First-principles data

formula  system  method  remark  result
an isolated pair of neutral C and Nb atoms  lowest electronic state found, the interaction energy over the bare nuclei's repulsion  scalar-relativistic r2SCAN  not checked against measurements  Coulomb screening function at an internuclear distance of 0.9 Å 0.0152; Coulomb screening function at an internuclear distance of 1 Å 0.00929; Coulomb screening function at an internuclear distance of 1.1 Å 0.00513; Coulomb screening function at an internuclear distance of 1.2 Å 0.00231; Coulomb screening function at an internuclear distance of 1.3 Å 0.000409; Coulomb screening function at an internuclear distance of 1.4 Å -0.000869
an isolated pair of neutral B and Te atoms  lowest electronic state found, the interaction energy over the bare nuclei's repulsion  scalar-relativistic r2SCAN  not checked against measurements  Coulomb screening function at an internuclear distance of 0.15 Å 0.344; Coulomb screening function at an internuclear distance of 0.2 Å 0.270; Coulomb screening function at an internuclear distance of 0.25 Å 0.211; Coulomb screening function at an internuclear distance of 0.3 Å 0.167; Coulomb screening function at an internuclear distance of 0.35 Å 0.135; Coulomb screening function at an internuclear distance of 0.4 Å 0.111
As–Cd pair (neutral atoms, isolated)  lowest electronic state found, the interaction energy over the bare nuclei's repulsion  scalar-relativistic r2SCAN  not checked against measurements  Coulomb screening function at an internuclear distance of 0.7 Å 0.0232; Coulomb screening function at an internuclear distance of 0.8 Å 0.0164; Coulomb screening function at an internuclear distance of 0.9 Å 0.0114; Coulomb screening function at an internuclear distance of 1 Å 0.00785; Coulomb screening function at an internuclear distance of 1.1 Å 0.00538; Coulomb screening function at an internuclear distance of 1.2 Å 0.00371
H–Au pair (neutral atoms, isolated)  lowest electronic state found, the interaction energy over the bare nuclei's repulsion  scalar-relativistic r2SCAN  not checked against measurements  Coulomb screening function at an internuclear distance of 0.07 Å 0.524; Coulomb screening function at an internuclear distance of 0.1 Å 0.426; Coulomb screening function at an internuclear distance of 0.125 Å 0.363; Coulomb screening function at an internuclear distance of 0.15 Å 0.311; Coulomb screening function at an internuclear distance of 0.2 Å 0.230; Coulomb screening function at an internuclear distance of 0.25 Å 0.175
Ni–Nb pair (neutral atoms, isolated)  lowest electronic state found, the interaction energy over the bare nuclei's repulsion  scalar-relativistic r2SCAN  not checked against measurements  Coulomb screening function at an internuclear distance of 0.25 Å 0.175; Coulomb screening function at an internuclear distance of 0.3 Å 0.135; Coulomb screening function at an internuclear distance of 0.35 Å 0.106; Coulomb screening function at an internuclear distance of 0.4 Å 0.0842; Coulomb screening function at an internuclear distance of 0.45 Å 0.0674; Coulomb screening function at an internuclear distance of 0.5 Å 0.0547
Y–Tl pair (neutral atoms, isolated)  lowest electronic state found, the interaction energy over the bare nuclei's repulsion  scalar-relativistic r2SCAN  not checked against measurements  Coulomb screening function at an internuclear distance of 0.8 Å 0.0126; Coulomb screening function at an internuclear distance of 0.9 Å 0.00869; Coulomb screening function at an internuclear distance of 1 Å 0.00609
As–Ag pair (neutral atoms, isolated)  lowest electronic state found, the interaction energy over the bare nuclei's repulsion  scalar-relativistic r2SCAN  not checked against measurements  Coulomb screening function at an internuclear distance of 0.3 Å 0.128; Coulomb screening function at an internuclear distance of 0.4 Å 0.0804; Coulomb screening function at an internuclear distance of 0.45 Å 0.0647; Coulomb screening function at an internuclear distance of 0.5 Å 0.0511; Coulomb screening function at an internuclear distance of 0.6 Å 0.0332; Coulomb screening function at an internuclear distance of 0.7 Å 0.0228
Ca–V pair (neutral atoms, isolated)  lowest electronic state found, the interaction energy over the bare nuclei's repulsion  scalar-relativistic r2SCAN  not checked against measurements; r2SCAN's free V atom has a configuration that isn't the lowest in CCSD(T)  Coulomb screening function at an internuclear distance of 2.4 Å -0.000256
Cu–As pair (neutral atoms, isolated)  lowest electronic state found, the interaction energy over the bare nuclei's repulsion  scalar-relativistic r2SCAN  not checked against measurements  Coulomb screening function at an internuclear distance of 1.2 Å 0.00311; Coulomb screening function at an internuclear distance of 1.3 Å 0.00201; Coulomb screening function at an internuclear distance of 1.4 Å 0.00125; Coulomb screening function at an internuclear distance of 1.5 Å 0.000717; Coulomb screening function at an internuclear distance of 1.6 Å 0.000339; Coulomb screening function at an internuclear distance of 1.8 Å -0.000109
Ba–Bi pair (neutral atoms, isolated)  lowest electronic state found, the interaction energy over the bare nuclei's repulsion  scalar-relativistic r2SCAN  not checked against measurements; lacks spin-orbit coupling, which matters here  Coulomb screening function at an internuclear distance of 2 Å 0.000291; Coulomb screening function at an internuclear distance of 2.2 Å 0.000120; Coulomb screening function at an internuclear distance of 2.4 Å 2.09e-05; Coulomb screening function at an internuclear distance of 2.6 Å -3.25e-05; Coulomb screening function at an internuclear distance of 2.8 Å -5.66e-05
F–S pair (neutral atoms, isolated)  lowest electronic state found, the interaction energy over the bare nuclei's repulsion  scalar-relativistic r2SCAN  not checked against measurements  Coulomb screening function at an internuclear distance of 0.1 Å 0.517; Coulomb screening function at an internuclear distance of 0.125 Å 0.454; Coulomb screening function at an internuclear distance of 0.15 Å 0.402; Coulomb screening function at an internuclear distance of 0.2 Å 0.319; Coulomb screening function at an internuclear distance of 0.25 Å 0.252; Coulomb screening function at an internuclear distance of 0.3 Å 0.200
Se–La pair (neutral atoms, isolated)  lowest electronic state found, the interaction energy over the bare nuclei's repulsion  scalar-relativistic r2SCAN  not checked against measurements  Coulomb screening function at an internuclear distance of 0.7 Å 0.0229; Coulomb screening function at an internuclear distance of 0.8 Å 0.0157; Coulomb screening function at an internuclear distance of 0.9 Å 0.0111; Coulomb screening function at an internuclear distance of 1 Å 0.00808